Compound; Symmetry; Functional; Enthalpy of formation [eV per atom]
ordered Ga0.5Al0.5Bi; R3m, #160; r²SCAN; -0.01
Al5N4P; I-4m2; HSE; -1.15